Simulation summary

Compound  Space group  Functional  Cell volume per atom [A^3/atom]
CaLa2ZrO6  #73  r2SCAN meta-GGA  16